| compound | space group | case | functional | remark | result |
|---|---|---|---|---|---|
| TaSTe | P-6m2 | on the lattice of ReSTe | rev-vdW-DF2 | - | density of states within about 0.2 eV of the Fermi level 0.943 states/eV per atom |
| Sr2ZrRuO6 | I4/m, No. 87 | - | SCAN | doubtful: it includes the strain energy of another functional's geometry | formation energy -2.85 eV/atom |
| ZrSnSSe3 | P3m1, No. 156 | - | r2SCAN+D3(BJ) | - | lattice constant a 3.775 Å; lattice constant c 12.26 Å; density 5.256 g/cm³; mean distance to the nearest neighbour 2.656 Å; shortest distance from Se to its first shell of neighbours 2.698 Å; longest distance from Se to its first shell of neighbours 2.703 Å |
| NiAs-type CrTe | P6_3/mmc, No. 194 | +2.25% shear, axes [11-20] and [0001] | DFT-PBE | - | mean distance to the nearest neighbour 2.821 Å; shortest distance from Cr to its first shell of neighbours 2.821 Å; longest distance from Cr to its first shell of neighbours 3.131 Å |
| HfWS2Se2 | - | sheet | RPBE | - | density of states within about 0.2 eV of the Fermi level 0.534 states/eV per atom |
| SrSn2As2 | R-3m, No. 166 | (0001)-plane biaxial strain: -0.8% | DFT-PBEsol | - | strain normal to the (0001) plane 0.749 % |
| orthorhombic ZnSiN2 | - | +2.4% biaxial strain parallel to (010), zero out-of-plane strain | DFT-r2SCAN | - | calculated smallest direct gap 3.769 eV |
| ordered In0.75Ga0.25As | R3m, No. 160 | +1.6% biaxial strain parallel to (0001), zero out-of-plane strain | MACE-MPA-0 (machine-learned potential) | - | energy relative to the unstrained cell 5.452 meV/atom; mean in-plane stress, positive in tension 1.864 GPa |